Computed values

1. Na7 O6 P1 in Cm: PBEsol net magnetic moment μ 0.0 μB per atom